First-principles data

FeNi3Ge4 (space group Pm), (11-1) surface by DFT (r2SCAN) => surface energy 1.46 J/m2
HfTi2Mn8Zn(1 1 2) surface (space group No. 8) by DFT (r2SCAN) => surface energy 1.97 J/m2
KCuWS4(1 3 0) surface (space group No. 82) by DFT (r2SCAN) (remark: may be polar) => surface energy 0.20 J/m2
BiPo2O5F(0001) surface (space group No. 156) by DFT (r2SCAN) (remark: perhaps lowered by a distortion) => surface energy 0.33 J/m2
MnPdPt (space group P4/mmm), (103) surface by DFT (r2SCAN) => surface energy 1.90 J/m2
ReTeS(1 1 1) surface (space group No. 216) by r2SCAN+rVV10 (remark: may be polar) => surface energy 1.05 J/m2
AlPO4 (space group P21), (101) surface by DFT (r2SCAN) => surface energy 0.71 J/m2
SrLaAlTiO6 (space group F-43m), (211) surface by DFT (r2SCAN) => surface energy 1.52 J/m2
ε-InSe(11-24) surface by r2SCAN+rVV10 => surface energy 0.71 J/m2
CsAsTe (space group I-4), (101) surface by r2SCAN+rVV10 => surface energy 0.16 J/m2
Cu2SiS3(0 1 0) surface (space group No. 36) by DFT (r2SCAN) => surface energy 0.40 J/m2
NaRa4B3N6(1 0 0) surface (space group No. 229) by DFT (r2SCAN) (remark: may be polar) => surface energy 1.06 J/m2
Be4As2S(1 0 0) surface (space group No. 115) by r2SCAN+rVV10 (remark: may be polar) => surface energy 0.84 J/m2
Ba2ZnSb2(0 1 0) surface (space group No. 72) by DFT (r2SCAN) => surface energy 0.32 J/m2
Na2Li2Mn2P2S (space group I4mm), (001) surface by DFT (r2SCAN) => surface energy 0.33 J/m2
Ag2MgSiTe4(1 1 0) surface (space group No. 82) by r2SCAN+rVV10 => surface energy 0.52 J/m2
LaCoSi(0 0 1) surface (space group No. 129) by DFT (r2SCAN) => surface energy 0.37 J/m2
SrPdSi (space group P213), (211) surface by DFT (r2SCAN) => surface energy 1.13 J/m2
MoFe3Al6Si2(0 0 1) surface (space group No. 21) by DFT (r2SCAN) (remark: may be polar) => surface energy 1.48 J/m2
V2MnCo3(11-20) surface (space group No. 164) by r2SCAN+rVV10 => surface energy 2.90 J/m2
ThVO4(1 1 2) surface (space group No. 88) by DFT (r2SCAN) => surface energy 0.86 J/m2
SrTa2H6 (space group Fd-3m), (111) surface by DFT (r2SCAN) (remark: perhaps lowered by a distortion) => surface energy 1.21 J/m2
Cs2MnCl6(1 1 1) surface (space group No. 225) by r2SCAN+U+rVV10 => surface energy 0.17 J/m2
SrMg2O3 (space group Immm), (001) surface by r2SCAN+rVV10 => surface energy 1.33 J/m2
Fe5Ga3 (space group I4/mmm), (101) surface by DFT (r2SCAN) => surface energy 1.49 J/m2
Li4W2Mn3H18(1 1 0) surface (space group No. 44), non-spin-polarized by DFT (r2SCAN) => surface energy 0.53 J/m2
GaSe(1 0 -2) surface (space group No. 14) by r2SCAN+rVV10 => surface energy 0.46 J/m2
CdTe(13-41) surface (space group No. 148) by r2SCAN+rVV10 => surface energy 0.28 J/m2
wurtzite HgSe(10-12) surface by DFT (r2SCAN) => surface energy 0.23 J/m2
Cr6GaGe(2 1 1) surface (space group No. 200) by DFT (r2SCAN) => surface energy 1.55 J/m2
YCoGe2(0 0 1) surface (space group No. 63), non-spin-polarized by DFT (r2SCAN) => surface energy 1.22 J/m2
Ta2Mo2C3 (space group P4/nmm), (110) surface by DFT (r2SCAN) => surface energy 1.83 J/m2